DFT results

crystal  space group  method  electron effective mass [mₑ]
AgHgAlSe3  C2221  r2SCAN+D4  0.18